Simulation summary

With r2SCAN+D3(BJ), we obtain for MoWSnSeS5 (Cm) a density of states within about 0.4 eV of the Fermi level of 0.186 states/eV per atom and an energy of mixing from SnWMoS6 and SnWMoSe6 in the Cm structure of 1.235 meV/atom. With rSCAN, we obtain for delta-Ni2Al3 a density of states within about 0.4 eV of the Fermi level of 0.276 states/eV per atom. With LDA, we obtain for Ga2V3N (P4132) a density of states within about 0.4 eV of the Fermi level of 0.660 states/eV per atom. With PBEsol, we obtain for As_i× in Co3AsO8 (R-3m) (48-atom cell) a density of states within about 0.4 eV of the Fermi level of 0.636 states/eV per atom, a spin polarisation near the Fermi level of -39.63 %, a net spin moment of the cell of 6.976 μB and a largest spin moment on one atom of 2.341 μB. With r2SCAN+SOC, we obtain for Cd_Mg in Sn3Mg4Ca (P4/mmm) (12.5% Cd) a density of states within about 0.4 eV of the Fermi level of 0.205 states/eV per atom. With TM, we obtain for V_Ti× (site 1 of 2) in MoTiC (R3m) (24-atom cell) a density of states within about 0.4 eV of the Fermi level of 0.713 states/eV per atom. With r2SCAN, we obtain for a vanadium substitutional on Ti in perovskite AlTi3C (1 in 24) a density of states within about 0.4 eV of the Fermi level of 0.683 states/eV per atom. With r2SCAN, we obtain for Ti_Hf× in Rh6TiHf (P4/mmm) (32-atom cell) a density of states within about 0.4 eV of the Fermi level of 0.854 states/eV per atom.